Computed values

[GGA-PBEsol] Rb2H2Te (C2/c): mean atomic volume = 30 Å³ per atom
[GAM] SnZnAgCuS4 (I-4): mean atomic volume = 23 Å³ per atom